Simulation summary

## melt-quenched amorphous InGaZnO4 (quench rate 3 K/ps), Zn atom (bonded to 4 O; 3.49 Å from the defect) at interstitial H (charge -1; as a hydroxyl; nearest metals Ga at 2.2 Å, In at 2.5 Å, Zn at 2.6 Å, Ga at 2.7 Å and Ga at 2.8 Å)
HSE06 on r2SCAN geometries results
remark: such values missed their lab check; a learned potential made the glass; it may ionize in a larger cell; metals trap two of the electrons, and in HSE06 such forms are almost never as stable as charge +1; includes a lasting rearrangement of the glass; the sign means little, as η is near 1
nuclear quadrupole coupling constant C_Q of ⁶⁷Zn: 31.2 MHz